{"formula": "amorphous InGaZnO4 (cooled at 270 K/ps)", "case": "O atom (bonded to 2 Ga and 1 Zn; to 2 Ga and 2 Zn without the defect; 2.37 Å from the defect) at an O vacancy (charge +2; the missing O was bonded to 2 Ga and 1 Zn; nearest metals Ga at 2.1 Å, Ga at 2.7 Å, Zn at 2.7 Å, Ga at 3.4 Å and Zn at 3.9 Å)", "xc": "HSE06 on r²SCAN geometries", "remark": "such values missed their lab check; a learned potential made the glass; the sign means little, as η is near 1", "¹⁷O quadrupole coupling C_Q (eQV_zz/h) [MHz]": -5.24}